DFT results

PBEsol gives TaNb₂Au₃ in P4/mmm (lattice parameters set to TaNb₂Rh₃ values) a ⟨d_NN⟩ of 2.768 Å and a ⟨d_NN⟩ (Au site, 12-fold coordination) of 2.791 Å.
r2SCAN gives CdSn₂Se₂Te in P3m1 (biaxial ε_∥ = -3%, (0001) plane) a theoretical band gap of 0.0 eV.
PBEsol gives AgZn2GaS4 in I-42m a theoretical band gap of 1.5 eV.
PBEsol predicts that W2CuAl5 in P4/mmm has a near-Fermi-level density of states (DOS, window half-width ≈ 0.2 eV) of 0.121 states/eV per atom.
PBEsol predicts that SnGeSeTe in P4mm (at 1.5 GPa) has a (V − V_0)/V_0 of -3.078 %.
r²SCAN+D3(BJ) gives Mg2BiSbO6 in R-3 a ΔH_f of -2.1 eV/atom.
HSE06 predicts that SrAg₂S₂ in P3̄m1 has a theoretical band gap of 1.8 eV.
rVV10 predicts that Ti₄MoCo₃ in P4/mmm has an atomic volume of 14 Å3/atom.